BEEF-vdW on rev-vdW-DF2 geometries run on bare Ag(111), ordered monolayer of the phosphonic acid C18H39O3P (R-PO(OH)2 → RPO3H* + ½ H2, R = octadecyl) (remark: this kind of calculation missed its lab check) finished: grafting density giving the lowest per-molecule energy (of 3.47, 3.97 and 4.63) = 3.47 molecules/nm²
RPBE on rescaled r2SCAN geometries run on NiSi (nickel monosilicide) (space group Pnma), suspended (010)-oriented film, 0.67 nm in thickness,, 4 atomic layers thick, top surface covered by an ordered hydrogen overlayer at 3.5 atoms nm⁻² (remark: this method missed its lab check on elements' work functions) finished: (Φ_top + Φ_bottom)/2 = 4.63 eV
PBEsol + Boltzmann transport with a constant mean free path run on P₂Sc₃ (space group Pnma), after r2SCAN structural relaxation, unit cell with b < a < c (remark: not checked against measurements) finished: relative resistivity change in a transverse magnetic field (orbital effect, averaged over three axes, B times mean free path of 100 T nm) = 1.7 %, relative resistivity change in a transverse magnetic field (orbital effect, averaged over three axes, B times mean free path of 1000 T nm) = 51 %, relative resistivity change from orbital motion in a longitudinal magnetic field, averaged over three axes at Bℓ = 100 T nm = 0.60 %, relative resistivity change from orbital motion in a longitudinal magnetic field, averaged over three axes at Bℓ = 1000 T nm = 15 %
HISS + transition-state theory with a kT/h prefactor run on vacant O site near the boundary between non-crystalline SiO₂ and non-crystalline InGaZnO₄, 0.7 Å into the amorphous InGaZnO4 from interface 2, total charge +2, reaction: H in the O vacancy + H on a nearby anion → the vacancy + H2 (remark: one path at one site in one model; may include a change elsewhere in the stack; not checked against measurements) finished: log10 of the forward rate constant (s⁻¹) from the ZPE-corrected barrier at 125 °C = -7.5, log10 of the forward rate constant (s⁻¹) from the ZPE-corrected barrier at 400 °C = 1.1, log10(k_reverse [s⁻¹]) at 125 °C, incl. ZPE = 5.0, log10(k_reverse [s⁻¹]) at 400 °C, incl. ZPE = 8.5
HSE06 run on α-silicon nitride, Re(Si), Wyckoff position 6c, coordinated by 4 N at an average distance of 1.74 Å finished: E_ZPL (hole capture, initial charge -1) = 3.60 eV, relaxation energy for hole capture in charge state -1 = 0.68 eV, mean energy of the phonons coupled to hole capture by a centre of charge -1 = 97 meV, lower-bound Huang-Rhys factor for capture of a hole by the defect with charge -1 = 7.0, classical barrier ΔEb for non-radiative hole capture in the -1 charge state = 3.12 eV, luminescence band maximum for radiative capture of a hole by the defect with charge -1 = 2.92 eV
r2SCAN with semicore states run on amorphous In-Ga-Zn oxide (In:Ga:Zn = 3:1:2), Zn atom (bonded to 4 O at 1.93 to 2.12 Å), defect-free, quenched sample 5 (remark: such values missed their lab check; a learned potential made the glass) finished: zinc-67 quadrupolar coupling C_Q = -22.3 MHz
transition-state theory on rev-vdW-DF2//r2SCAN+rVV10 run on clean silicon (001) surface with a 2×1 reconstruction, reaction PH3(g) → PH2* + H* (dissociative adsorption; PH2 goes to the Si atom and H to the Sb atom) at the two atoms of one dimer (bare Si and bare Sb), 2.36 nm² supercell (remark: r2SCAN+rVV10 missed its lab check on barriers) finished: log10 of the reaction rate per free site in s⁻¹ from the gas at 1 Torr and 400 °C = 0.5, log10 of the reaction rate per free site in s⁻¹ from the gas at 1 Torr and 600 °C = 1.0, log10 of the reaction rate per free site in s⁻¹ from the gas at 1 Torr and 800 °C = 1.4, log10 of the reaction rate per free site in s⁻¹ from the gas at 1 Torr and 1000 °C = 1.7
PBEsol run on W (space group Im-3m), step along [1-10] on the (110) surface, unreconstructed, one layer high, from the vicinal (9 9 -2) surface with terraces 14.2 Å wide, for the W atom with 7 neighbours within 3.28 Å finished: outward displacement from the bulk position normal to the vicinal surface = -0.22 Å, average relative bond-length change Δd/d_bulk = -4.1 %, occupied d-band center relative to the Fermi level = -2.13 eV
BEEF-vdW on rescaled rev-vdW-DF2 geometries run on H substituting for one Al atom at a depth of 4.7 Å in Al-terminated θ-CuAl₂(001), H sits at the side of the vacancy, whose formation is included (remark: the same calculation in rev-vdW-DF2 missed its lab check on pure metals) finished: substitution energy (H taken from gaseous ½ H2, Al returned to solid Al) = 1.47 eV
binary-encounter-Bethe (BEB) theory on Hartree-Fock orbitals with an ωB97M-V threshold run on gaseous GaH3(SMe2), name: (dimethyl sulfide)trihydridogallium (remark: not checked against measurements) finished: peak electron-impact total ionization cross section (TICS) = 13.3 Å², position of the maximum in the electron ionisation cross-section = 70 eV
r2SCAN run on Ta (tantalum) (space group Im3̄m), isolated [100] wire in vacuum, 0.46 nm in diameter,, periodic cell containing 3 atoms (remark: not checked against measurements; magnetic here, unlike the bulk, perhaps spuriously) finished: energy ΔE above the bulk crystalline phase (T = 0 K) = 2.894 eV atom⁻¹, (E − E_bulk)/A at 0 K (A the nominal surface area) = 2.93 J/m^2
r2SCAN run on interstitial H in amorphous InGaZnO4 (cooled at 270 K/ps), charge -1, with H bonded to Zn at 1.55 Å, and 2.62 Å from the nearest O (remark: a learned potential made the glass; this method's wavenumbers just missed their lab check) finished: wavenumber of the stiffest harmonic H mode = 1752 cm⁻¹, net Bader charge of H = -0.40 e
scalar-relativistic PBE0 run on two-atom system of uncharged H and Re in free space, vs. Ecm, classical scattering on the repulsive part of V(r), lowest state found (remark: not checked against measurements) finished: transport cross section at 100 eV = 1.19 Å², transport cross section at 300 eV = 0.587 Å², transport cross section at 1000 eV = 0.227 Å², transport cross section at 3000 eV = 0.0841 Å²
HSE06 run on monoclinic hafnium oxide, Naᵢ, in the lowest-energy configuration along its migration path (remark: a rival form or path lies close; not checked against measurements) finished: P_min (q = +1, EF at VBM), lowest principal value of the elastic dipole tensor Pij (P > 0 for expansion) = 3.1 eV, intermediate principal value of the elastic dipole tensor (positive = expansive) for charge state +1, Fermi level at the VBM = 11.1 eV, P_max(q = +1, EF = E_VBM), largest eigenvalue of the elastic dipole tensor (positive = expansion) = 14.5 eV
r2SCAN on r2SCAN+rVV10 geometries run on clean Ru(0001) surface, surface Ru atom (bonded to H and 9 Ru, and to Si of the adsorbate; 0.1 Å above the adsorbate-free surface's top heavy atom; one of 6 alike) beside reacted trisilylamine (split into H6NSi3 (on Ru) and 3 × H (on Ru)), surface coverage 0.99 nm⁻² (remark: other products may be lower) finished: ground-state QTAIM charge of Ru = -0.21 e, Bader charge of Ru with the core hole (hole charge included) = -0.49 e, full span of initial-state Ru 3d5/2 XPS shifts within the set of like atoms (highest − lowest) = 0.13 eV
scalar-relativistic PBE0 run on two-atom system of uncharged Mg and Ge in free space, vs. Ecm, classical scattering on the repulsive part of V(r), lowest state found (remark: not checked against measurements) finished: transport cross section at 100 eV = 3.02 Å², transport cross section at 300 eV = 1.76 Å², transport cross section at 1000 eV = 0.862 Å², transport cross section at 3000 eV = 0.394 Å²
transition-state theory on rev-vdW-DF2//r2SCAN+rVV10 run on bare TiSi₂ (C54) (001), reaction Mo(cht)(CO)3 → Mo(cht)(CO)2* + CO* (Mo(cht)(CO)3 = tricarbonyl(cycloheptatriene)molybdenum), cell footprint 1.57 nm², gas pressure set to 10 Pa (remark: this method missed its lab check on sticking probabilities; a lower, reacted state exists; a structure isn't fully relaxed; includes a rearrangement of the surface; its electronic state is in doubt; other bonds change too; the adsorbed molecule has a nearly broken bond; the slab has a lower form) finished: Arrhenius activation energy referenced to the adsorbed state at 250 °C = 0.27 eV, decadic logarithm of the rate coefficient in s⁻¹ for reaction out of the adsorbed state at 250 °C = 10.8, log10 of the site-normalised forward rate (s⁻¹) at 250 °C, reverse step neglected = 4.1
BEEF-vdW on rescaled rev-vdW-DF2 geometries run on Si-terminated NbSi₂(101̄2) with one Nb atom replaced by Si at a depth of 3.3 Å (remark: the same calculation in rev-vdW-DF2 missed its lab check on pure metals) finished: ΔE_sub (Si from Si(s), Nb to Nb(s)) = 3.59 eV, E_segr from a like site at 4.1 Å depth to this site (negative if exothermic) = -0.51 eV
r2SCAN run on (Be, Zr)-codoped w-AlN with Be on 16.7% and Zr on 16.7% of cation sites, cell and ions relaxed to zero stress, single Al₃₂Be₈Zr₈N₄₈ SQS cell finished: longitudinal wave velocity along the c axis at constant electric displacement = 9.08 km/s
CCSD(T)//ωB97X-D3(BJ) run on vapor-phase conversion of CoCl₂ and BH₃ into CoHCl and BH₂Cl by exchange of ligands (remark: not checked against measurements) finished: reaction enthalpy ΔHr (298 K) = 59.3 kJ/mol
r2SCAN run on amorphous In-Ga-Zn oxide (In:Ga:Zn = 4:1:1), O atom (bonded to 3 In; 2.20 Å from the defect) at an O vacancy holding one H (charge +1; as H on metal; the missing O was bonded to 4 In; nearest metals In at 2.0 Å, In at 2.1 Å, In at 2.2 Å, In at 2.8 Å and In at 3.7 Å) (remark: such values missed their lab check; a learned potential made the glass) finished: ¹⁷O quadrupolar coupling constant C_Q = 5.34 MHz, EFG asymmetry parameter η = 0.46
BEEF-vdW on rev-vdW-DF2 geometries run on OH-terminated α-Al₂O₃(0001) with a bridging OH density of 15.3 nm⁻², ordered monolayer of the aminosilane C10H17NSi (O-H* + R-SiMe2(NMe2) → O-SiMe2R* + HNMe2, R = phenyl), surface density 2.56 molecules per nm², 2 in each cell (remark: not checked against measurements) finished: monolayer formation energy per molecule from the uncoated substrate and the vapor (negative values favorable) = 0.07 eV
LC-ωPBE-D3(BJ)/SMD//B3LYP-D4 with no outer waters run on aqueous conversion of [In(C5HF6O2)(H2O)4]²⁺ (octahedral, singlet, ligand bound by 2 carbonyl O) to [In(C5HF6O2)(H2O)5]²⁺ (pentagonal bipyramidal, singlet, ligand bound by 2 carbonyl O), balanced by liquid water; ligand, in any protonation state: hexafluoroacetylacetonate (remark: not checked against measurements) finished: standard Gibbs energy change at 25 °C = 19.9 kJ/mol
ωB97M-V//ωB97X-D3(BJ) run on gaseous MoCp(OH)2, name: (cyclopentadienyl)dihydroxomolybdenum finished: Mo 4d contribution to the orbital occupied by the extra electron at the optimized anion geometry = 70 %, C 2p contribution to the orbital occupied by the extra electron at the optimized anion geometry = 14 %, Mo 5s contribution to the orbital occupied by the extra electron at the optimized anion geometry = 11 %, root-mean-square orbital radius r_rms of the excess electron (relaxed anion) = 1.7 Å
TASK on r2SCAN geometries run on Ge (Fd-3m) with N on 0.463% of the Ge sites (2.0×10²⁰ cm⁻³), periodic array of neutral dopants, at the undoped r2SCAN lattice, no spin-orbit coupling, conduction band edge taken at L (remark: not checked against measurements) finished: ΔEC on doping, lowest sublevel of the split edge = -0.608 eV, Bloch spectral weight of the lowest-lying level of the split CB edge = 8 %, energy of the second-lowest split conduction-band-edge level in the doped crystal relative to the undoped edge = -0.019 eV, unfolded spectral weight of the second-lowest component of the split conduction band minimum = 73 %, 3rd-lowest CBM sublevel shift (doped minus undoped) = 0.202 eV, spectral weight of the third-lowest level into which the conduction band edge splits = 16 %
PBEsol on HSE06 geometries run on SiO₂ on 4H-SiC(0001) and (000-1), C vacancy with 3 N in place of 3 Si beside it (charge +2; spin moment 1 μB; 3.7 Å into the 4H-SiC from the interface at the Si face (0001) of 4H-SiC; nearest its centre are C at 1.7 Å, Si at 2.1 Å and N at 2.4 Å) in a stack (remark: atoms' shifts narrowly missed their lab check; one small model of the interface; includes a wider rearrangement of the stack; atoms move off their sites) finished: initial-state C 1s BE with the defect minus that without it, for one atom 1.7 Å from the defect center = 3.27 eV, initial-state Si 2p BE with the defect minus that without it, for one atom 2.1 Å from the defect center = 1.05 eV, change in C 1s binding energy on introducing the defect (initial-state model, single atom, lower in value of 2 kinds of site 2.5 Å from the defect centre) = 1.70 eV, defect-induced C 1s core-level binding energy shift (initial-state approximation, single atom at 2.5 Å from the defect centre, higher-valued of 2 groups there) = 3.31 eV, initial-state C 1s BE with the defect minus that without it, for one atom 2.9 Å from the defect center = 2.07 eV, initial-state C 1s BE with the defect minus that without it, for one atom 3.0 Å from the defect center = 1.98 eV
HSE06 ΔSCF on r2SCAN+rVV10 geometries run on hydroxylated monoclinic ZrO2(-111), with 4.5 bridging OH per nm², N atom (in C4H12NSi; bonded to 2 C and Si, and to Zr of the surface) of the adsorbed product of the step O-H* + SiH2(NEt2)2 → O-SiH2(NEt2)* + HNEt2, coverage 0.75 per nm² (remark: not checked against measurements; the product may have lower forms) finished: core-level N 1s binding-energy shift (relative to N bonded to 2 C and Si in gaseous SiH2(NEt2)2) = 0.05 eV
HSE06 on r2SCAN geometries run on amorphous oxide with a metal composition of In:Ga:Zn = 2:2:1, In atom (bonded to 5 O at 2.11 to 2.25 Å), no defects, quench #6 (remark: such values missed their lab check, which had only other elements; a learned potential made the glass) finished: ¹¹⁵In NQCC (C_Q) = -180 MHz
CCSD(T)//ωB97X-D3(BJ) run on the gas-phase dissociative ionization e⁻ + SiMe2F2 → SiMe2F + F⁺ + 2 e⁻ (remark: not checked against measurements) finished: thermochemical onset at 0 K = 24.38 eV
transition-state theory on r2SCAN+rVV10 run on amorphous Al3O3N, reaction Al-O + H2O → Al-OH + H-O of one molecule with one Al-O bond, at one 1.79 Å bond picked as typical, with the attacked Al bonded to 2 O and 2 N, and the leaving O to 3 Al at angles of 89° and 131° to the bond (remark: not checked against measurements; a learned potential made the glass; other bonds change too; may be several orders of magnitude too high; the search is unsure in glasses with a metal; includes the molecule's move from another atom, where it may react more easily; rough, as the saddle's unstable mode wasn't resolved; the attacked bond doesn't fully break; no tunnelling or back reaction) finished: log10 of the reaction rate constant k in s⁻¹ at 25 °C, starting from the molecular precursor state beside the bond = 2.7
harmonic transition-state theory on rev-vdW-DF2 run on elementary step CH₂C* + * → CHC* + H* on Ni(111) (remark: this method missed its lab check on barriers) finished: log10 of the forward rate coefficient in s⁻¹ at 200 °C = 5.4, log10 of the forward rate coefficient in s⁻¹ at 300 °C = 6.7, log10 of the forward rate coefficient in s⁻¹ at 400 °C = 7.6, log10 of the site-normalized backward rate constant in s⁻¹ at unit coverages, 300 °C = 5.5
B2GP-PLYP-D3(BJ)//ωB97X-D3(BJ) run on the gas-phase dissociative ionization e⁻ + Ti(C5Me5) → Ti⁺ + C5Me5 + 2 e⁻ (remark: not checked against measurements; a ground state's spin is unsure) finished: thermochemical onset at 0 K = 10.13 eV